DFT results

Formula; Space group; Functional; Calculated bandgap energy [eV]
FrTl2Cl3; I4/mmm; r2SCAN+rVV10; 3.40
calcium actinium sulfide CaAc4S7; Cm, #8; r2SCAN+rVV10; 1.83
Ga1 P1 Se4; C2221, #20; r2SCAN+rVV10; 1.32
cadmium aluminum rhodium oxide CdAlRhO4; P4122, #91; HSE06; 3.44
niobium vanadium fluoride NbVF6; Fm-3m, #225; HSE06; 2.04
KCmTe2; R-3m, #166; HSE06; 1.98
Li5Cu4P6; Immm; r2SCAN; 0.00
C3H2AgN3O2; P21/c, #14; HSE06; 2.73
NiPtSbO6; P42nm; HSE06; 0.66
C2H6Cl3O2Ta; P-1; HSE06; 4.43
I1 K1 O6 Sr2; P21/c, #14; r2SCAN; 3.52
F1 O3 Ti2; Pmn21, #31; HSE06; 0.00
Ce2SeBr2; R-3m; r2SCAN+rVV10; 0.00
Sc2IrAl3; P63/mmc; r2SCAN; 0.00
lead magnesium manganese fluoride PbMgMn2F8; Cmmm, #65; r2SCAN+U; 4.01
C2H4N8O6; P-1, #2; HSE06; 4.31